Calculated properties

| compound | system | theory | remark | result |
|---|---|---|---|---|
| a Ga dangling bond (backed by three N) with Mg in place of the Ga near the interface of Si3N4 on the polar faces of Al0.25Ga0.75N | 0.6 Å into the Al0.25Ga0.75N from interface 1, the metal face, (0001), of Al0.25Ga0.75N against Si3N4 | HISS | one site in one model; a metastable level in HSE06; the defect moves or rebonds away from this site; the same calculation in HSE06 missed its lab check | -1/-2 CTL relative to the Al0.25Ga0.75N VBM 3.49 eV |
| Ga dangling bond (backed by three N) with added SH near the interface of Al2O3 on Al0.25Ga0.75N(0001) | 0.8 Å into the Al0.25Ga0.75N from interface 1, the Ga face, (0001), of Al0.25Ga0.75N against Al2O3 | HSE06 | one site in one model; a lower structure may be missing; the passivant also bonds to other atoms; the passivant doesn't stay bonded at the defect; the defect moves or rebonds away from this site; a nearby site is lower; a lower state of another sort isn't counted; its depth differs with its charge; this method missed its lab check | +1/0 CTL relative to the Al0.25Ga0.75N VBM 1.47 eV |
| Al on Si's site near the interface of SiO2 on the polar faces of Al0.25Ga0.75N | 5.7 Å into the amorphous SiO2 from interface 2, the N face, (000-1), of Al0.25Ga0.75N against SiO2, at a site bonded to 4 O | HISS | one site in one model; a metastable level in HSE06; includes a wider rearrangement of the stack; involves a charge at which the stack's own anions bond to each other; not converged with the cell's size; the same calculation in HSE06 missed its lab check | +2/+1 CTL relative to the Al0.25Ga0.75N VBM 1.08 eV |